Simulation summary

[B1WC] SrMgAsO₄F [C2/c, no. 15], fixed CaMgAsO₄F cell: computed Eg (direct) = 6.213 eV